Within PET-OMAD-S (machine-learned potential), trigonal AuGa<sub>2</sub>PdZr<sub>2</sub> (P3m1, no. 156) (P3m1 order with 50% unlike pairs) is found to have a mean atomic volume of 17.3 Å^3/atom.
Within PBEsol, Fe5RuPd4 (Cmmm) (-1% biaxial strain in the (100) plane) is found to have a near-Fermi-level density of states (DOS, window half-width ≈ 0.2 eV) of 0.951 states/eV per atom, a spin polarization near E<sub>F</sub> of -11.41 %, a highest spin moment of any atom of 2.858 μB, an energy difference ΔE with respect to the unstrained lattice of 2.139 meV per atom and an average in-plane stress (σ<sub>xx</sub> + σ<sub>yy</sub>)/2 (tensile > 0) of -2.677 GPa.
Within TM, tetragonal As<sub>2</sub>In<sub>4</sub>PSb (P-4m2, no. 115) is found to have a mean atomic volume of 28.9 Å^3/atom.
Within r2SCAN, trigonal CaGa<sub>2</sub>YZn<sub>2</sub> (P-3m1, no. 164) (-1% biaxial strain in the (0001) plane) is found to have a near-Fermi-level density of states (DOS, window half-width ≈ 0.2 eV) of 0.388 states/eV per atom, an energy difference ΔE with respect to the unstrained lattice of 2.296 meV per atom and an average in-plane stress (σ<sub>xx</sub> + σ<sub>yy</sub>)/2 (tensile > 0) of -1.651 GPa.
Within PET-OMat-S (machine-learned potential), monoclinic Al<sub>5</sub>Cr<sub>2</sub>Cu<sub>4</sub>In<sub>3</sub> (C2, no. 5) is found to have a minimum optical phonon frequency ω<sub>min</sub> at the Γ point (imaginary modes negative) of 19.40 1/cm.
Within PBEsol, rhombohedral K<sub>2</sub>MgP<sub>2</sub>Rb<sub>2</sub> (R-3m, no. 166) is found to have an electron effective mass of 0.21 m_e.
monoclinic C<sub>4</sub>H<sub>10</sub>F<sub>4</sub>GeS<sub>2</sub> (P2<sub>1</sub>/c, no. 14) (at 3 GPa) was studied in PBEsol+D3(BJ) (remark: doubtful), where its electron effective mass equals 3.20 m_e.
AgCu3Se2 (C2/m) was studied in MACE-MPA-0 (machine-learned potential) (remark: without LO-TO splitting), where its maximum zone-center phonon frequency (no LO-TO splitting) equals 205 1/cm.
Hg3Zn2Se5 (Cm) (+2% uniaxial strain along [100]) was studied in PBEsol, where its energy difference ΔE with respect to the unstrained lattice equals 2.084 meV per atom and its uniaxial normal stress (compression negative) equals 1.334 GPa.
trigonal BrCa<sub>2</sub>H<sub>3</sub> (P-3m1, no. 164) (+1.6% uniaxial strain along [0001], other dimensions held) was studied in r2SCAN, where its energy difference ΔE with respect to the unstrained lattice equals 0.884 meV per atom and its uniaxial normal stress (compression negative) equals 1.377 GPa.
tetragonal Ag<sub>3</sub>Co<sub>3</sub>CuRh (P-4m2, no. 115) (-0.75% biaxial strain in the (110) plane) was studied in PBEsol, where its near-Fermi-level density of states (DOS, window half-width ≈ 0.2 eV) equals 1.100 states/eV per atom, its spin polarization near E<sub>F</sub> equals -68.64 %, its highest spin moment of any atom equals 1.771 μB, its energy difference ΔE with respect to the unstrained lattice equals 1.370 meV per atom and its average in-plane stress (σ<sub>xx</sub> + σ<sub>yy</sub>)/2 (tensile > 0) equals -2.111 GPa.
monoclinic Cr<sub>10</sub>W (C2/m, no. 12) was studied in HSE06, where its near-Fermi-level density of states (DOS, window half-width ≈ 0.4 eV) equals 0.438 states/eV per atom.
hexagonal Co<sub>3</sub>Ge<sub>2</sub>SiTi<sub>3</sub> (P-62m, no. 189) (-2% uniaxial strain along [11-20]) was studied in PBEsol, where its mean atomic volume equals 12.9 Å^3/atom.
tetragonal Al<sub>4</sub>BiP<sub>3</sub> (I-42m, no. 121) was studied in GFN1-xTB (tight binding), where its single-crystal elastic constant C44 equals 34.03 GPa, its Poisson's ratio from the Hill-averaged bulk and shear moduli equals 0.300, its isotropic aggregate V<sub>P</sub> equals 5.155 km/s, its transverse acoustic velocity v<sub>T</sub> in polycrystalline form equals 2.753 km/s and its elastic-constant Debye temperature T<sub>D</sub> equals 314.6 K.
Within HSE06, hexagonal NiSiZr (P-62m, no. 189) (on the lattice of ZrRuSi) is found to have a theoretical band-gap energy of 0.00 eV.
tetragonal AuMn<sub>2</sub>RhSb<sub>2</sub> (P-4m2, no. 115) was studied in LDA, where its near-Fermi-level density of states (DOS, window half-width ≈ 0.2 eV) equals 0.275 states/eV per atom, its spin polarization near E<sub>F</sub> equals 98.05 % and its highest spin moment of any atom equals 3.660 μB.
rhombohedral C<sub>4</sub>Cl<sub>3</sub>CoO<sub>4</sub>Si (R3, no. 146) (+1.5% uniaxial strain along [11-20]) was studied in rVV10, where its mean atomic volume equals 18.8 Å^3/atom.
Within r2SCAN, Ga2Zr6SO (Fm-3m) is found to have a mean atomic volume of 19.3 Å^3/atom.
InGa6N7 (R3m) was studied in r2SCAN, where its electron effective mass equals 0.15 m_e.
hexagonal Li<sub>2</sub>NbTe<sub>4</sub>V (P-6m2, no. 187) was studied in r2SCAN, where its K<sub>0</sub> equals 52 GPa.
hexagonal CrMnP<sub>2</sub> (P6<sub>3</sub>/mmc, no. 194) was studied in PET-OMat-S (machine-learned potential) (remark: without LO-TO splitting), where its maximum zone-center phonon frequency (no LO-TO splitting) equals 446 1/cm.
cubic FeNiSn (F-43m, no. 216) was studied in PET-OMat-S (machine-learned potential), where its minimum optical phonon frequency ω<sub>min</sub> at the Γ point (imaginary modes negative) equals 168.2 1/cm.
cubic Ba<sub>2</sub>GaNbO<sub>6</sub> (Fm-3m, no. 225) was studied in vdW-DF-C09, where its theoretical band-gap energy equals 3.27 eV.
Within HSE06, tetragonal Au<sub>4</sub>Cr (I4/m, no. 87) (spins up-up-down) is found to have a magnetization M of 0.28 Bohr magnetons per atom.